Simulation summary

CoNiSi2 [Pmn21] (2 + 2 superlattice) was studied in r2SCAN meta-GGA, where its mean Co–neighbor distance (10 nearest neighbors) equals 2.463 Å.